DFT results

Q: What does r2SCAN+rVV10 give for InAsTe3 [P2_1/m]?
A: The bulk over shear modulus is 1.86, the longitudinal sound speed is 2.93 km/s, the transverse sound speed is 1.64 km/s, the mean sound speed is 1.83 km/s, the Debye temperature is 175 K and the minimum lattice thermal conductivity is 0.36 W/(m K).

Q: What does r2SCAN+U give for CePuCl6 [P-6]?
A: The site moments (Ce) is 0.99 μB and the site moments (Pu) is 4.80 μB.

Q: What does hybrid DFT (HSE06) give for Ba2SrOsO6 [I4/m]?
A: The calculated least direct gap is 0.98 eV.

Task: estimate the DFT (r2SCAN) result for Ir6In5B2 [P-62m].
Answer: permittivity at 633 nm (ε1) -1.8 and permittivity at 633 nm (ε2) 16

Q: What does DFT (r2SCAN) give for LaIr4In [F-43m]?
A: The field gradient Vzz (La) is 0.00 ×10²¹ V/m² and the field gradient Vzz (In) is 0.00 ×10²¹ V/m².

Task: estimate the DFT (r2SCAN) result for CeBi2Cu2O4S2 [I4/mmm].
Answer: net magnetic moment 0.0 μB/atom

Task: estimate the DFT (r2SCAN) result for LaIrSn [Pnma].
Answer: mean interband ε2 from 800 to 2500 nm 38

Task: estimate the DFT (r2SCAN) result for HfZrPt2 [Amm2].
Answer: volume 19 Å³/atom

Q: What does DFT (r2SCAN) give for ScNiIr2 [P4/mmm]?
A: The plasma frequency is 5.98 eV, the rms Fermi velocity is 5.08 ×10⁵ m/s, the resistivity times mean free path is 7.48 ×10⁻¹⁶ Ω m², the lowest plasma frequency is 5.08 eV, the highest plasma frequency is 6.39 eV and the resistivity times mean free path along best axis is 6.67 ×10⁻¹⁶ Ω m².

Q: What does DFT (r2SCAN) give for ZnPuO4 [Pnc2]?
A: The magnetisation is 0.30 T.

Task: estimate the r2SCAN+rVV10 result for Ca5PbBr12 [C2/m].
Answer: volume 33 Å³/atom

Q: What does DFT (r2SCAN) give for V2Rh3Pt3 [Pm]?
A: The mean Bader basin volume (V) is 9.0 Å³, the mean Bader basin volume (Rh) is 14.6 Å³ and the mean Bader basin volume (Pt) is 16.8 Å³.

Task: estimate the DFT (r2SCAN) result for LaRhGa2 [Cmcm].
Answer: permittivity at 633 nm (ε1) -0.56 and permittivity at 633 nm (ε2) 21

Q: What does DFT (r2SCAN) give for RhPd2Cu5 [I4/mmm]?
A: The plasma frequency is 4.14 eV, the rms Fermi velocity is 3.72 ×10⁵ m/s, the resistivity times mean free path is 13.4 ×10⁻¹⁶ Ω m², the lowest plasma frequency is 3.99 eV, the highest plasma frequency is 4.41 eV and the resistivity times mean free path along best axis is 11.5 ×10⁻¹⁶ Ω m².

Task: estimate the DFT (r2SCAN) result for ScHfTa2C4 [P2/m].
Answer: electrons per atom (filled shells, Sc 3d) 1.8, electrons per atom (filled shells, Hf 5d) 2.8, electrons per atom (filled shells, Ta 5d) 3.6, electrons per atom (filled shells, C 2p) 3.4 and band centre from the Fermi level (filled shells, C 2p) -3.71 eV

Task: estimate the DFT (r2SCAN) result for La3MnAlSe7 [P6_3].
Answer: mean spins with what they induce (Mn) 4.93 μB